Calculations on the (101) facet of Pt$_{4}$Ge (space group I4/m) with r2SCAN yield a workfunction of 5.0 eV.
Calculations on the (10$\bar{1}$1) facet of SnGe$_{8}$ (space group P$\bar{3}$) with r2SCAN+rVV10 yield a workfunction of 4.4 eV.
With r2SCAN, we obtain for the (120) facet of NiPtGe$_{2}$ (space group Pmn2$_{1}$) (no spin) a workfunction of 4.9 eV.
Calculations on the (211) facet of full-Heusler ScPd$_{2}$Sn with r2SCAN yield a workfunction of 4.0 eV.
Calculations on the (111) facet of cobalt metal (space group Fm$\bar{3}$m) with r2SCAN yield a workfunction of 5.1 eV. When Co (fcc, Fm-3m) is measured, the work function is 5 eV.
Calculations on the (0001) facet of B$_{6}$AsN$_{4}$ (space group P$\bar{3}$) with r2SCAN yield a workfunction of 4.5 eV.
With r2SCAN, we obtain for the (0001) facet of Hf$_{2}$Zr$_{5}$B$_{4}$N$_{4}$ (space group R$\bar{3}$m) a workfunction of 4.6 eV.
With r2SCAN, we obtain for the (001) facet of Rh$_{4}$Al$_{3}$Sn$_{2}$ (space group I4/mmm) a workfunction of 4.9 eV.